DFT results

Compound & System & Functional & Remark & Result \\
\hline
Mn at the coincidence interface of Ir(111) with Si-terminated 3C-SiC(111) & substituting on the most open Ir site, one solute atom per 0.77 nm², matched at 4:3 surface cells, rotated by 30°, SiC strained by 1.9% and 1.9% & r2SCAN & not checked against measurements; an idealized interface, with no sites tried inside the SiC & solute binding energy relative to a substitutional site in bulk Ir, negative if bound -0.39 eV \\
silver at the coherent interface between Ir(111) and Ru(0001) & solute coverage 1 atom per 0.77 nm², 1:1 coincidence cell, 0° rotation, Ru strained 0.5% and 0.5% & RPBE & not checked against measurements; an idealized interface, with no sites tried inside the Ru & segregation energy at the most stable site, relative to a substitutional site in bulk Ir (negative = favorable segregation) -0.10 eV \\
interfacial Mo in the Ir(111)/SiO2(0001) coincidence interface (crystalline SiO2, α-quartz structure, O-terminated) & on the most loosely packed Ir site, 0.83 nm²/solute, 13:4 matched surface cells, rotated 13.9°, SiO2 strained by -0.4%/-0.4% & r2SCAN & not checked against measurements; an idealized interface, with no sites tried inside the SiO2; the partner has distorted & solute binding energy relative to a substitutional site in bulk Ir, negative if bound 0.20 eV \\
Al segregated to the coincidence interface between Ir(111) and TiN(001) & solute occupying an Ir site 0.9 Å from the interface plane, one per 1.02 nm², surface cells matched 16:11, rotated by 4.3°, TiN strained 3.6% and 0.3% & r2SCAN & not checked against measurements; an idealized interface, with no sites tried inside the TiN & solute binding energy relative to a substitutional site in bulk Ir, negative if bound -0.17 eV \\
Co at the Σ9 (114)[1-10] symmetric tilt grain boundary in fcc Ir & one solute atom per 1.25 nm² & RPBE & the same calculation in r2SCAN missed its lab check & segregation energy at the most stable site, relative to a substitutional site in bulk Ir (negative = favorable segregation) -0.26 eV \\
Co dopant at the coincidence-site-lattice interface between Ir(111) and two stacked graphene sheets & solute coverage of one atom per 0.83 nm², surface unit cells matched 13:16, relative rotation 13.9°, -0.5% and -0.5% strain on graphene & RPBE+D4 & not checked against measurements; an idealized interface, with no sites tried inside the graphene & segregation energy at the most stable site, relative to a substitutional site in bulk Ir (negative = favorable segregation) -0.23 eV \\
Co at the coincidence-site interface formed by Ir(111) and wurtzite-type AlN(000-1) with N termination & on the most loosely packed Ir site, 0.77 nm²/solute, 4:3 matched surface cells, rotated 30°, AlN strained by 1%/1% & r2SCAN & not checked against measurements; an idealized interface, with no sites tried inside the AlN & solute binding energy relative to a substitutional site in bulk Ir, negative if bound -0.16 eV \\
Si at the coincidence interface of Ir(111) with Ti(0001) & substituting for Ir 1.2 Å from the interface plane, one solute atom per 1.02 nm², matched at 16:13 surface cells, rotated by 13.9°, Ti strained by 2.7% and 2.7% & r2SCAN & not checked against measurements; an idealized interface, with no sites tried inside the Ti; the interface's composition is only metastable; a lower structure may exist & solute binding energy relative to a substitutional site in bulk Ir, negative if bound -0.18 eV \\